First-principles data

[rev-vdW-DF2] HCOO adsorbed on Ir(211) precovered with 12.8 F per nm², 1.09 nm² cell: shortest O-Ir distance (adsorbate O, surface Ir) = 2.08 angstrom, d_O–C of the adsorbed species = 1.27 angstrom, d_C–H of the adsorbed species = 1.10 angstrom